Calculated properties

Task: estimate the ωB97M-V without VV10//ωB97X-D3(BJ) result for gaseous SH(NEt2) (name: (diethylamido)hydridosulfur) (remark: not checked against measurements).
Answer: mean static electronic polarizability volume α′ 12.3 Å3

Q: What does HSE06 on r2SCAN geometries give for an O atom (bonded to 1 In, 1 Ga and 2 Zn at 1.92 to 2.14 Å) in a-InGaZnO4 (low density, 4.75 g/cc) (quenched, defect-free, sample ID 7) (remark: such values missed their lab check; a learned potential made the glass)?
A: The ¹⁷O quadrupolar coupling constant C_Q is -2.26 MHz.